Simulation summary

am-InGaZnO₄, O atom (neighbours Ga at 1.85 Å (which has 4 O), In at 2.15 Å (6 O), In at 2.37 Å (4 O), In at 2.44 Å (4 O); 3.06 Å from the defect) at an O vacancy (charge 0; the missing O was bonded to 2 In and 1 Zn; nearest metals In at 1.7 Å, In at 2.0 Å, Zn at 2.6 Å, Ga at 3.4 Å and Ga at 3.7 Å), 1 eV smearing, energy calibration from the experimental ZnO peak position by r2SCAN with a full core hole (remark: such values missed their lab check; a learned potential made the glass) -> oxygen K-edge photoabsorption onset (defined by σ reaching 0.25 Mb) 531.23 eV, centre of gravity of the oxygen K-edge X-ray absorption spectrum over 528–548 eV 538.14 eV, O K-edge XAS peak position (1st of 4 peaks) 534.0 eV, O K-edge absorption peak energy (2nd of 4 peaks) 536.6 eV, energy of the 3rd of 4 absorption maxima at the oxygen K edge 539.7 eV, position of the 4th of 4 absorption peaks at the O K edge 544.8 eV
polar orthorhombic (Pca21) Hf0.5Zr0.5O2 with Ce on 6.25% of the cation sites, (001) film at 0% biaxial strain, one quasi-random Hf15Zr15Ce2O64 cell, single domain, axis 1 the long one and 3 along the polarization as counted from fluorite by r2SCAN+rVV10 (remark: not checked against measurements) -> e33 -1.60 C/m2, e31 -1.58 C/m2, e32 -1.67 C/m2, e15 -0.21 C/m2, e24 0.68 C/m2
3C-SiC (F-43m), Sb on C's site, charge +1, no free-carrier scattering, 1e20 defects/cm³ by HSE06 (partly with r2SCAN force constants) + T-matrix and Boltzmann transport (remark: the same calculation in r2SCAN missed its lab check on dopants that give free carriers; the defect's scattering is probably a little low) -> mode-averaged phonon-defect scattering rate at 2 THz with only the interatomic force constants (IFCs) perturbed 0.080 ns⁻¹, mode-averaged phonon-defect scattering rate at 3 THz with only the interatomic force constants (IFCs) perturbed 0.46 ns⁻¹, mode-averaged phonon-defect scattering rate at 4 THz with only the interatomic force constants (IFCs) perturbed 1.9 ns⁻¹, mode-averaged phonon-defect scattering rate at 6 THz with only the interatomic force constants (IFCs) perturbed 18 ns⁻¹, mode-averaged phonon-defect scattering rate at 8 THz with only the interatomic force constants (IFCs) perturbed 170 ns⁻¹, mode-averaged phonon-defect scattering rate at 12 THz with only the interatomic force constants (IFCs) perturbed 91 ns⁻¹
wurtzite GaN with Sb on 25% of the cation sites, stress-free, one quasi-random Ga36Sb12N48 cell, single domain by LDA (remark: the same calculation in r2SCAN+rVV10 missed its lab check; the gap is narrow, which makes responses unsure; functionals disagree widely) -> piezoelectric coefficient d33 -2.5 pm/V, effective piezoelectric coefficient d33,f of a clamped film along c -1.30 pm/V
SiON wet-etch step in which HF₂⁻ cleaves the Si-O bond of the model cluster Si(NHSiH₃)(OSiH₃)(OH)-OSiH₃ in water, associative attack at 1 molar etchant, with 3 more water molecules included explicitly by PBE0-D3(BJ)/SMD//B3LYP-D4 (remark: this method missed its lab check; in ωB97M-V/SMD it lies below a neighboring minimum, so is no barrier from that side; the vibrations don't confirm a saddle) -> relative free energy of the second transition structure (H transfer) at 25 °C, with the sum of the isolated reactants set to zero 36.9 kJ/mol
F-transfer step from adsorbed OC(O)CC(O)CF₂O to the Cu(111) surface, OC(O)CC(O)CF₂O* → OC(O)CC(O)CFO* + F* by optB88-vdW//rev-vdW-DF2 (remark: not checked against measurements) -> Δ_rE for separately adsorbed species -0.63 eV
gaseous ReOCl3⁻, doublet, anion of: trichlorooxorhenium by ωB97X-D3(BJ) -> Re–O interatomic distance 1.676 Å, shortest central atom–ligand distance d(Re–Cl) 2.320 Å, longest centre–ligand distance r_max(Re–Cl) 2.345 Å, minimum Cl-Re-Cl angle 92 deg, θ_max(Cl–Re–Cl) 121 deg, smallest ∠(Cl–Re–O) 115 deg
homogeneous gas-phase silylation step MoOCl₄ + SiH₂Cl₂ → MoO(SiHCl₂)Cl₃ + HCl by ωB97M-V//ωB97X-D3(BJ) (ωB97X-V for some structures) (remark: not checked against measurements) -> enthalpy of activation at 298 K (singlet pathway, from separated reactants) 132.6 kJ/mol